DFT results

crystal & system & theory & remark & impurity segregation energy with respect to the substitutional position in bulk Ru (negative = attractive) [eV] \\
\hline
Zn at the (11-24)[1-100] symmetric tilt grain boundary in hcp Ru & substituting on the most open Ru site, one solute atom per 0.65 nm² & DFT-r2SCAN & this method missed its lab check & -0.74 \\